Calculated properties

Task: estimate the rev-vdW-DF2 result for Mo(NH₃)F₃(ads) on β-Mo₂N(001) (Mo/N-term.).
Answer: nearest-neighbour distance from adsorbate Mo to surface Mo 2.31 Å, nearest surface Mo distance from adsorbate F 2.04 Å, longest Mo-F bond length in the adsorbate 2.38 Å, length of the Mo–N bond in the adsorbed state 2.25 Å and length of the N–H bond in the adsorbed state 1.02 Å

Q: What does rev-vdW-DF2 give for MoHCp adsorbed on Mo(321)?
A: The nearest-neighbour distance from adsorbate Mo to surface Mo is 2.48 Å, the nearest surface Mo distance from adsorbate C is 2.25 Å, the nearest surface Mo distance from adsorbate H is 1.88 Å, the longest Mo-C bond length in the adsorbate is 2.54 Å, the longest C-C bond length in the adsorbate is 1.54 Å and the length of the Mo–H bond in the adsorbed state is 1.92 Å.